Yb2Te2S2O13 [P-1, triclinic]
functional: r2SCAN meta-GGA
S–O nearest-neighbor distance: 1.47 Å
Te–O nearest-neighbor distance: 1.81 Å
Yb–O nearest-neighbor distance: 2.09 Å

ZnSnSi4O10 [P4/ncc]
functional: r2SCAN meta-GGA
hull distance: 98 meV per atom
cohesive energy E_c: 5.79 eV/atom
mass per unit volume: 3.69 g/cm³
formation enthalpy with spin-orbit coupling: -2.553 eV/atom

Cs2Ag2PbBr6 [C2/m]
functional: r2SCAN+rVV10
V_zz at the Pb nucleus: 12.5 ×10²¹ V/m²
Pb-site field-gradient asymmetry parameter: 0.40

Ru2MnCr [Amm2, orthorhombic]
functional: r2SCAN meta-GGA
Cr–Mn nearest-neighbor distance: 2.41 Å
Mn–Ru nearest-neighbor distance: 2.48 Å
Cr–Ru nearest-neighbor distance: 2.49 Å

Rh3TiLa2Ge4 [P-4m2, tetragonal]
functional: r2SCAN meta-GGA
average volume per atom: 19.2 Å³/atom

La6SbS5 [C2/m, monoclinic]
functional: r2SCAN+rVV10
Drude plasma frequency: 3.56 eV
rms electron group velocity at E_F: 5.11 ×10⁵ m/s
ρ_0λ product: 20.8 ×10⁻¹⁶ Ω m²
smallest intraband plasma frequency: 3.29 eV
Drude plasma energy (maximum over directions): 3.74 eV
electrical resistivity times electron mean free path (ρ·λ) for transport along the best axis: 19.4 ×10⁻¹⁶ Ω m²

Pt9Ti2Sc [P4/mmm, tetragonal]
functional: r2SCAN meta-GGA
Sc 3d electron count per atom (filled states): 1.8
E_F-referenced center of mass of the occupied Sc 3d partial DOS: -3.39 eV
Ti 3d electron count per atom (filled states): 2.7
E_F-referenced center of mass of the occupied Ti 3d partial DOS: -3.23 eV
Pt 5d electron count per atom (filled states): 9.0
E_F-referenced center of mass of the occupied Pt 5d partial DOS: -3.80 eV

C10H8Br2CdN2 [Pban, orthorhombic]
functional: r2SCAN+rVV10
elastic constant C44: 0.7 GPa
elastic constant C55: 1.2 GPa
elastic constant C66: 0.6 GPa